Computed values

Q: What does r²SCAN+rVV10 give for InGa6P5As2 (R3m)?
A: The reciprocal of the direction-averaged inverse hole effective mass is 0.272 m₀.